{"formula": "Si-terminated C54 TiSi2(010) with one adsorbed Cl atom per cell", "case": "cut with its top layer 0.72 Å above the next (Ti) layer, 163 Å² surface cell, with a the shortest axis and c the longest", "xc": "DFT (r2SCAN)", "remark": "the bare face reconstructs in this cell", "mean Ti-Cl bond length between added atoms and the substrate [Å]": 2.26}